We ran LAK on r2SCAN geometries on an In atom (bonded to 5 O; to 6 O without the defect; 2.47 Å from the defect) at an O vacancy (charge 0; the missing O was bonded to 3 In and 1 Zn; nearest metals Zn at 1.6 Å, In at 1.6 Å, In at 2.3 Å, In at 2.5 Å and Ga at 3.6 Å) in glassy InGaZnO₄ (remark: such values missed their lab check, which had only other elements; a learned potential made the glass) and found that its quadrupole coupling constant C_Q of ¹¹⁵In is -177 MHz.